[r2SCAN] Ca3Ag2ZnPb3 (P-6m2): density = 7.25 g/cm³, energy above competing phases = 57 meV/atom, cohesive energy = 2.86 eV/atom, states at Fermi level = 0.35 per eV per atom